First-principles data

Calculations on a gain peak (mostly the O-H stretch of weakly hydrogen-bonded OH bonded to Hf) in the infrared difference spectrum (after less before, reacting groups only, field normal to the surface, 20 cm-1 line width) of the step O-Hf(C5H5)(NMe2)(OH)* + H2O → O-Hf(C5H5)(OH)2* + HNMe2 (earlier: HfCp(NMe2)3 binds at O-H and loses NMe2 as HNMe2, then H2O replaces the grafted group's NMe2 with OH, releasing HNMe2) on hydroxylated α-cristobalite SiO2(101) (single silanols, 4.9 OH/nm²) (1.6 nm² supercell) with r2SCAN+rVV10 (remark: not checked against measurements; the product may have lower forms) yield an increase in infrared intensity per cell (equivalent single line of the same height) of 25 km/mol.